baddeleyite (ZrO2), H_i–Al_Zr complex, charge -1, spin 1/2, about C1 symmetry, nucleus: Zr with 7 O at 2.08 to 2.25 Å, 3.31 Å from the atom with the most spin; PBEsol on HSE06 geometries (remark: hardly checked against measurements for such a metal; this charge is never the stable one; the orbital term is left out, and may be large; the isotropic part lacks core polarization); ⁹¹Zr anisotropic hyperfine coupling constant b (A∥ = a + 2b): -4.88 MHz
ordered Hf0.5Zr0.5O2 [Pc, no. 7], Al_Hf–Al_Hf complex, polar orthorhombic phase, Hf and Zr in alternate (001) planes, charge -1, spin 1/2, about C1 symmetry, nucleus: Zr with 7 O at 2.03 to 2.33 Å, 2.22 Å from the atom with the most spin; PBEsol on HSE06 geometries (remark: this charge is never the stable one; the isotropic part lacks core polarization); ⁹¹Zr anisotropic hyperfine coupling constant b (A∥ = a + 2b): -0.60 MHz